Computed values

We ran DFT-PBEsol on AgAl (#123) and found that its electronic density of states near the Fermi level (within about 0.2 eV) is 0.372 states/eV per atom and its average electron speed at the Fermi level is 9.142 10⁵ m/s.